{"compound": "bare Cu(111)", "system": "reaction [C4H9S]* + SiH(NMe2)3 → NMe2* + [C4H9S]SiH(NMe2)2 (SiH(NMe2)3 = tris(dimethylamino)silane) at a full inhibitor layer of butanethiol (bound by BuSH → C4H9S* + ½ H2; 6.1 per nm²), less one molecule per cell,, 1.48 nm² cell, gas at 10 Pa", "method": "transition-state theory on rev-vdW-DF2//r2SCAN+rVV10", "remark": "not checked against measurements; from a constrained structure, not a true saddle; with estimated vibrations", "log k (base 10, k in s⁻¹) for the surface reaction from the adsorbed state at 250 °C": -22.2}